First-principles data

HSE06 on r2SCAN+rVV10 geometries run on tetragonal P42/nmc phase of Hf0.5Zr0.5O2 with Gd (6.25% of cation sites) and Sc (6.25% of cation sites), charge-balanced by vacancies on 3.12% of the O sublattice, stress-free, Hf14Zr14Gd2Sc2O62 SQS supercell, one configuration (remark: not checked against measurements; the polar phase is strongly distorted; 4f levels left out) finished: highest occupied state relative to that of the ferroelectric Pca2_1 phase (anion alignment) = -0.01 eV, E_CBM − E_CBM(polar Pca21 phase), aligned at the anions = 0.20 eV
r2SCAN ΔSCF on r2SCAN+rVV10 geometries run on amorphous Al2O3 with 7.2 OH per nm², O atom (bonded to H and C; donating an H bond to O) of intact adsorbed EtCOOH, coverage 0.90 per nm² (remark: not checked against measurements; one small patch, and a learned potential made the glass; the surface is metastable, as it has a lower form) finished: core-level O 1s binding-energy shift (relative to O bonded to H and C in gaseous EtCOOH) = -0.95 eV, initial-state part of the O 1s shift (relative to O bonded to H and C in gaseous EtCOOH) = 0.35 eV, final-state (screening) part of the O 1s shift (relative to O bonded to H and C in gaseous EtCOOH) = -1.30 eV